Computed values

## CH<sub>3</sub>CH(CH<sub>3</sub>)OH* → CH<sub>3</sub>CH(CH<sub>2</sub>)OH* + H* on Ru(0001) precovered with 5.9 CH<sub>3</sub>/nm², supercell area of 1.02 nm²
harmonic transition-state theory on r2SCAN+rVV10//rev-vdW-DF2 results
remark: the same calculation in rev-vdW-DF2 missed its lab check on clean surfaces' barriers; any barrier to entering the layer is left out; may be too fast, as any rise to the separated fragments isn't counted
log10 of the reaction probability per collision from the gas (300 °C, if the layer doesn't block it): -6.0

## Ir(CH<sub>2</sub>CHCH<sub>2</sub>)(CO)<sub>3</sub>* → Ir(CH<sub>2</sub>CCH<sub>2</sub>)(CO)<sub>3</sub>* + H* on Ir(111) precovered with 3.1 CH<sub>2</sub>CHCH<sub>2</sub>/nm², supercell area of 1.61 nm²
harmonic transition-state theory on rev-vdW-DF2 results
remark: this method missed its lab check on clean surfaces' barriers; the barrier may be far too high, as the path may not begin at the reactant's lowest pose; may be too fast, as any rise to the separated fragments isn't counted
log10 of the reaction probability per collision from the gas (300 °C, if the layer doesn't block it): 0.0

## formation of CH<sub>3</sub>CH<sub>2</sub>O* and H* from CH<sub>3</sub>CH<sub>2</sub>OH* on the Mo(110) slab with EtCp preadsorbed at a surface density of 2.3 nm⁻², supercell area of 1.75 nm²
harmonic transition-state theory on rev-vdW-DF2 results
remark: this method missed its lab check on clean surfaces' barriers; any barrier to entering the layer is left out
log10 of the reaction probability per collision from the gas (300 °C, if the layer doesn't block it): -0.6

## elementary step SiH<sub>3</sub>N(CH<sub>3</sub>)<sub>2</sub>* → SiH<sub>2</sub>N(CH<sub>3</sub>)<sub>2</sub>* + H* over Ni/Si-terminated NiSi(111) with 7.8 Ni adatoms per nm², supercell area of 1.16 nm²
harmonic transition-state theory on rev-vdW-DF2 results
remark: this method missed its lab check on clean surfaces' barriers; may be too fast, as any rise to the separated fragments isn't counted
log10 of the reaction probability per collision from the gas (300 °C): 0.0

## the reaction HCOOH* → CHOH* + O* on Rh(111) precovered with 3.0 PF3 per nm², 1.01 nm² cell
harmonic transition-state theory on RPBE//rev-vdW-DF2 results
remark: the barrier may be too high, as the path starts above the reactants' lowest state; any barrier to entering the layer is left out
log10 of the reaction probability per collision from the gas (300 °C, if the layer doesn't block it): -15.7